bare W(110), reaction MoO2Br2 → MoO2Br* + Br* at a full inhibitor layer of (dimethylamino)trimethylsilane (bound by SiMe3(NMe2) → SiC5H14N* + ½ H2; 2.0 per nm²), 1.48 nm² cell / r²SCAN+rVV10 / d(Mo–Br) of the reacting pair at the TS: 3.12 angstrom / d(Mo–W) of the reacting pair at the TS: 2.91 angstrom / d(Br–W) of the reacting pair at the TS: 2.69 angstrom